Calculated properties

(314̄1) twin boundary in hexagonal close-packed hafnium by DFT-r2SCAN (remark: this method missed its lab check) → grain boundary energy per unit area 0.813 J m⁻², interfacial excess volume per unit area 0.13 Å
asymmetric 61.9° grain boundary (1 -5 5)/(-7 -1 1) (Σ17) in A15 Mo3Si by DFT-r2SCAN (remark: not checked against measurements) → grain boundary energy per unit area 1.84 J m⁻²
(336̄5) twin GB in TaN (WC prototype) by DFT-r2SCAN (remark: not checked against measurements; a lower structure may exist) → grain boundary energy per unit area 3.365 J m⁻², interfacial excess volume per unit area 0.81 Å